DFT results

Formula  Space group  Case  Method  Remark  Result
Sr$_3$Ga$_3$SbSi$_2$O$_{14}$  P321  Ge$_{Sb}$, in the growth that favours it most  r2SCAN with HSE06 band edges  further charges may be stable  formation energy in the 0 charge state with the Fermi level at the valence band maximum 0.93 eV
Ba3NF3  P21/m  Eu on Ba's site, site 2e at 0.08 0.25 0.37, in equilibrium with the phases into which the crystal would decompose  r2SCAN with HSE06 band edges  -  formation energy in the +2 charge state with the Fermi level at the valence band maximum -0.79 eV; formation energy in the +1 charge state with the Fermi level at the valence band maximum -0.52 eV; formation energy in the 0 charge state with the Fermi level at the valence band maximum 0.74 eV; formation energy in the -1 charge state with the Fermi level at the valence band maximum 3.35 eV
KHfS$_2$F  P2$_1$/m  substitutional vanadium on the Hf site, in the growth that favours it most  r2SCAN with HSE06 band edges  -  formation energy in the +1 charge state with the Fermi level at the valence band maximum 0.14 eV; formation energy in the 0 charge state with the Fermi level at the valence band maximum 0.92 eV
NZP-type RbZr$_2$(PO$_4$)$_3$  -  Ta$_{Zr}$, in the growth that favours it most  r2SCAN with HSE06 band edges  -  formation energy in the 0 charge state with the Fermi level at the valence band maximum 1.06 eV
K$_3$Ge(OH)S$_3$·H$_2$O  P-1  V$_{H}$, site 2i at 0.36 0.08 0.38, in equilibrium with the phases into which the crystal would decompose  r2SCAN with HSE06 band edges  -  formation energy in the +1 charge state with the Fermi level at the valence band maximum 0.21 eV
NaCuTiS$_3$  Pnma  Mn$_{Cu}$, in the growth that favours it most  r2SCAN with HSE06 band edges  further charges may be stable  formation energy in the +1 charge state with the Fermi level at the valence band maximum -0.03 eV; formation energy in the 0 charge state with the Fermi level at the valence band maximum 0.70 eV
ZnBeTe$_2$  Pmn2$_1$  Mn$_{Zn}$, in the growth that favours it most  r2SCAN+rVV10 with HSE06 band edges  -  formation energy in the 0 charge state with the Fermi level at the valence band maximum 0.26 eV
K$_2$(OH)Br  P2$_1$/m  Br$_{O}$, in the growth that favours it most  r2SCAN with HSE06 band edges  -  formation energy in the +1 charge state with the Fermi level at the valence band maximum 0.38 eV
Ba$_3$ZnPtO$_6$  R-3c  K$_{Ba}$, in the growth that favours it most  r2SCAN with HSE06 band edges  further charges may be stable  formation energy in the 0 charge state with the Fermi level at the valence band maximum 0.68 eV
TiSnO$_4$  I4$_1$md  V$_{Ti}$, in the growth that favours it most  r2SCAN with HSE06 band edges  -  formation energy in the +3 charge state with the Fermi level at the valence band maximum 4.78 eV
BaCu$_6$Ge$_2$S$_8$  Pbcm  Gd$_{Cu}$, site 8e at 0.44 0.59 0.55, in the growth that favours it most  r2SCAN with HSE06 band edges  further charges may be stable  formation energy in the +2 charge state with the Fermi level at the valence band maximum 0.29 eV
Sr$_2$In$_2$O$_5$  C2/m  Mn$_{In}$, in the growth that favours it most  r2SCAN with HSE06 band edges  further charges may be stable  formation energy in the +1 charge state with the Fermi level at the valence band maximum -0.87 eV; formation energy in the 0 charge state with the Fermi level at the valence band maximum 0.96 eV